First-principles data

[PBE0-D3(BJ) on r²SCAN+rVV10 geometries] HfO2 glass, one H2O molecule (remark: not checked against measurements; a learned potential made the glass; for the intact gas, which may also react with the glass): insertion energy at the most favorable site (from the gas phase, negative when bound, median across 5 cells) = -0.50 eV
[HSE06+rVV10 on r²SCAN+rVV10 geometries] free-standing monolayer 1H-WS2 with two S vacancies, one in each face and as close as they can be, periodically repeated sheet, 79 atoms in the repeat unit: vacuum-referenced HOMO energy = -6.18 eV, LUMO energy relative to the vacuum level = -4.34 eV
[PBE0-D3(BJ)] gaseous Zn(iPr)Cl: central-atom-to-ligand Zn-C distance = 1.938 Å, central-atom-to-ligand Zn-Cl distance = 2.097 Å, q(Zn) of the central atom, IAO = 1.19 e, q_Bader(Zn), central atom = 0.90 e
[optB86b-vdW] a parallel bilayer of SnSe2 on ZrSe2 in AbC AbC stacking, sites lettered from the bottom, anions in capitals, strained to a common lattice (remark: not checked against measurements; sensitive to the choice of valence shells): interlayer separation measured between the facing planes of atoms = 2.976 Å
[ωB97X-D3(BJ)] gaseous SnCl2(PMe3)⁺, doublet, cation of: dichloro(trimethylphosphine)tin: vibrational zero-point energy = 3.207 eV
[rev-vdW-DF2] (101) face of α-cristobalite SiO2 bearing 2.4 –OSi(CH3)3 and 2.4 –OH groups per square nanometer, band of the umbrella of CH3 bonded to Si (12 modes per cell), simulation cell of 1.6 nm² (remark: not checked against measurements; one of several forms of this termination): out-of-plane IR intensity per cell = 65 km/mol
[HSE06 on r²SCAN+rVV10 geometries] t-Hf0.5Zr0.5O2 (001) slab in vacuum (P42/nmc, 6 cation layers), indices based on a 3.6 × 3.6 × 5.2 Å unit cell, alternating Hf/Zr layers, 1 extra O (peroxo) per 26 Å² on each side (remark: this method missed its lab check; the k-mesh can miss a band edge): ionisation potential from the bulk valence band maximum averaged over the two faces = 8.95 eV
[rev-vdW-DF2] reaction Al(N(CH3)2)2(Cp)* → Al(N(CH3)2)(Cp)* + N(CH3)2* on Al-terminated γ-TiAl(110) (remark: this method missed its lab check): ETS − EIS, with the adsorbed reactant as initial state = 0.39 eV, TS energy vs. gas-phase reactant = -2.25 eV